{"formula": "1L-Bi2Te2S/1L-GaS", "xc": "r2SCAN+rVV10", "binding energy [meV/Å²]": 13.1, "spacing [Å]": 3.57, "interface dipole [eV]": 0.0332}
{"formula": "1L-MoSeTe/1L-ZrSe2", "xc": "r2SCAN+rVV10", "remark": "unreliable, as it has next to no gap", "binding energy [meV/Å²]": 15.9, "spacing [Å]": 3.66, "interface dipole [eV]": -0.260}
{"formula": "WTe2 on WSSe", "xc": "r2SCAN+rVV10", "binding energy [meV/Å²]": 17.5, "spacing [Å]": 3.76, "interface dipole [eV]": -0.00440}
{"formula": "CdCl2 on ZrNI", "xc": "r2SCAN+rVV10", "binding energy [meV/Å²]": 11.4, "spacing [Å]": 3.59, "interface dipole [eV]": -0.0292}
{"formula": "MgI2 on WTeSe", "xc": "r2SCAN+rVV10", "binding energy [meV/Å²]": 12.3, "spacing [Å]": 3.79, "interface dipole [eV]": -0.0882}
{"formula": "1L-MgCl2/1L-MoTe2", "xc": "r2SCAN+rVV10", "binding energy [meV/Å²]": 11.4, "spacing [Å]": 3.71, "interface dipole [eV]": -0.122}
{"formula": "1L-ZrSSe/1L-WSeTe", "xc": "r2SCAN+rVV10", "remark": "unreliable, as it has next to no gap", "binding energy [meV/Å²]": 16.3, "spacing [Å]": 3.67, "interface dipole [eV]": 0.485}
{"formula": "1L-ZrS3/1L-ZrS2", "xc": "r2SCAN+rVV10", "binding energy [meV/Å²]": 14.8, "spacing [Å]": 3.37, "interface dipole [eV]": -0.0975}
{"formula": "1L-HfS2/1L-HfNI", "xc": "r2SCAN+rVV10", "binding energy [meV/Å²]": 14.8, "spacing [Å]": 3.56, "interface dipole [eV]": 0.0997}
{"formula": "1L-SnO/1L-BiOI", "xc": "r2SCAN+rVV10", "binding energy [meV/Å²]": 10.0, "spacing [Å]": 3.98, "interface dipole [eV]": 0.0319}
{"formula": "1L-WSTe/1L-WSe2", "xc": "r2SCAN+rVV10", "binding energy [meV/Å²]": 18.1, "spacing [Å]": 3.74, "interface dipole [eV]": -0.0812}
{"formula": "1L-PbBi2Te4/1L-BiOI", "xc": "r2SCAN+rVV10", "binding energy [meV/Å²]": 12.1, "spacing [Å]": 3.75, "interface dipole [eV]": 0.0904}
{"formula": "1L-ZrS3/1L-WTeSe", "xc": "r2SCAN+rVV10", "binding energy [meV/Å²]": 17.4, "spacing [Å]": 3.43, "interface dipole [eV]": 0.0172}
{"formula": "1L-PtSeS/1L-HfSe2", "xc": "r2SCAN+rVV10", "binding energy [meV/Å²]": 14.4, "spacing [Å]": 3.36, "interface dipole [eV]": 0.0514}
{"formula": "PtTeS on WSe2", "xc": "r2SCAN+rVV10", "remark": "unreliable, as it has next to no gap", "binding energy [meV/Å²]": 16.9, "spacing [Å]": 3.32, "interface dipole [eV]": 0.296}
{"formula": "1L-BiOI/1L-PbI2", "xc": "r2SCAN+rVV10", "binding energy [meV/Å²]": 9.39, "spacing [Å]": 3.77, "interface dipole [eV]": 0.0173}